Simulation summary

Ti₂TaZn₃ (P4/mmm, no. 123) | r2SCAN meta-GGA | imaginary part of the interband dielectric function at 3 eV 15 | imaginary part of the interband dielectric function at 5 eV 6.0
PdZn₁₁In (C2/m, no. 12) | r2SCAN meta-GGA | imaginary part of the interband dielectric function at 0.5 eV 143 | imaginary part of the interband dielectric function at 0.75 eV 94 | imaginary part of the interband dielectric function at 1 eV 64 | imaginary part of the interband dielectric function at 1.25 eV 51 | imaginary part of the interband dielectric function at 1.5 eV 37 | imaginary part of the interband dielectric function at 2 eV 27
VRhIr (Cmcm, no. 63) | r2SCAN meta-GGA | imaginary part of the interband dielectric function at 3 eV 29 | imaginary part of the interband dielectric function at 5 eV 7.7
Mn₂Co₄GaGe (R3̄m, no. 166) | r2SCAN meta-GGA | imaginary part of the interband dielectric function at 0.5 eV 58 | imaginary part of the interband dielectric function at 0.75 eV 22 | imaginary part of the interband dielectric function at 1 eV 15 | imaginary part of the interband dielectric function at 1.25 eV 13 | imaginary part of the interband dielectric function at 1.5 eV 13 | imaginary part of the interband dielectric function at 2 eV 14
La₆InBi (P4/mmm, no. 123) | r2SCAN meta-GGA | imaginary part of the interband dielectric function at 3 eV 11 | imaginary part of the interband dielectric function at 5 eV 7.0
Pd₁₅Cu₄Ag (P4/mmm, no. 123) | r2SCAN meta-GGA | imaginary part of the interband dielectric function at 0.5 eV 68 | imaginary part of the interband dielectric function at 0.75 eV 38 | imaginary part of the interband dielectric function at 1 eV 33 | imaginary part of the interband dielectric function at 1.25 eV 26 | imaginary part of the interband dielectric function at 1.5 eV 24 | imaginary part of the interband dielectric function at 2 eV 17
ScNiP (Pnma, no. 62) | r2SCAN meta-GGA | imaginary part of the interband dielectric function at 0.5 eV 22 | imaginary part of the interband dielectric function at 0.75 eV 17 | imaginary part of the interband dielectric function at 1 eV 22 | imaginary part of the interband dielectric function at 1.25 eV 23 | imaginary part of the interband dielectric function at 1.5 eV 24 | imaginary part of the interband dielectric function at 2 eV 23
Sc₂Cd₂C (R3̄m, no. 166) | r2SCAN meta-GGA | imaginary part of the interband dielectric function at 0.5 eV 48 | imaginary part of the interband dielectric function at 0.75 eV 42 | imaginary part of the interband dielectric function at 1 eV 26 | imaginary part of the interband dielectric function at 1.25 eV 26 | imaginary part of the interband dielectric function at 1.5 eV 31 | imaginary part of the interband dielectric function at 2 eV 20